Calculated properties

Compound	Case	Theory	Remark	Result
gaseous SiCl3(OSiH3)	name: trichloro(siloxy)silane	CCSD(T)//ωB97X-D3(BJ)	not checked against measurements	vertical IE 11.84 eV; adiabatic ionisation energy 10.76 eV; EA (adiabatic) 0.38 eV; first VDE of the corresponding monoanion 2.73 eV
gaseous GeMe3(NHMe)	name: trimethyl(methylamino)germane	ωB97M-V//ωB97X-D3(BJ)	not checked against measurements	vertical IE 8.36 eV; adiabatic ionisation energy 7.69 eV
gaseous SnMe3(CF3)	name: trimethyl(trifluoromethyl)tin	B2GP-PLYP-D3(BJ)//ωB97X-D3(BJ)	not checked against measurements	vertical IE 10.27 eV; adiabatic ionisation energy 9.02 eV
gaseous SnCl3(OMe)	name: trichloro(methoxo)tin	B2GP-PLYP-D3(BJ)//ωB97X-D3(BJ)	not checked against measurements	vertical IE 10.96 eV; adiabatic ionisation energy 10.06 eV; vertical electron affinity (VEA) 0.96 eV; EA (adiabatic) 2.23 eV; first VDE of the corresponding monoanion 3.43 eV
gaseous BCl3(OMe2)	name: trichloro(dimethyl ether)boron	CCSD(T)//ωB97X-D3(BJ)	not checked against measurements	vertical IE 10.53 eV; adiabatic ionisation energy 9.96 eV; adiabatic electron affinity (anion is a weakly bound complex of fragments) 1.75 eV
gaseous InCl2(OH2)	name: aquadichloroindium	B2GP-PLYP-D3(BJ)//ωB97X-D3(BJ)	not checked against measurements	vertical IE 8.61 eV; adiabatic ionisation energy 7.25 eV; vertical electron affinity (VEA) 2.29 eV; EA (adiabatic) 3.23 eV; first VDE of the corresponding monoanion 4.02 eV
gaseous Ti(NEtMe)2	name: bis(ethylmethylamido)titanium	B2GP-PLYP-D3(BJ)//ωB97X-D3(BJ)	not checked against measurements	vertical IE 5.64 eV; adiabatic ionization potential with rearrangement of the cation 5.17 eV; vertical electron affinity (VEA) 0.05 eV; EA (adiabatic) 0.14 eV; first VDE of the corresponding monoanion 0.18 eV
gaseous SiPh	name: phenylsilicon	r2SCAN-D4//ωB97X-D3(BJ)	not checked against measurements	vertical IE 6.86 eV; adiabatic ionisation energy 6.65 eV; vertical electron affinity (VEA) 1.36 eV; EA (adiabatic) 1.44 eV; first VDE of the corresponding monoanion 1.42 eV